DFT results

Within r²SCAN with spin–orbit coupling, Cs2YScTe4 (space group #10) is found to have a hole-band spin splitting of 0.00 meV, a valence-band spin-splitting coefficient α of 0.00 eV Å, a SOC-induced conduction-band spin splitting of 0.00 meV and a spin-splitting strength α in the conduction band of 0.00 eV Å.
Within r²SCAN with spin–orbit coupling, C17H15BrO4 (space group #2) is found to have a hole-band spin splitting of 0.00 meV, a valence-band spin-splitting coefficient α of 0.00 eV Å, a SOC-induced conduction-band spin splitting of 0.00 meV and a spin-splitting strength α in the conduction band of 0.00 eV Å.
K2LaP2S7 (space group P21/c) was studied in r²SCAN with spin–orbit coupling, where its hole-band spin splitting equals 0.00 meV, its valence-band spin-splitting coefficient α equals 0.00 eV Å, its SOC-induced conduction-band spin splitting equals 0.00 meV and its spin-splitting strength α in the conduction band equals 0.00 eV Å.
Within r²SCAN with spin–orbit coupling, ThAs8O18 (space group #15) is found to have a hole-band spin splitting of 0.00 meV, a valence-band spin-splitting coefficient α of 0.00 eV Å, a SOC-induced conduction-band spin splitting of 0.00 meV and a spin-splitting strength α in the conduction band of 0.00 eV Å.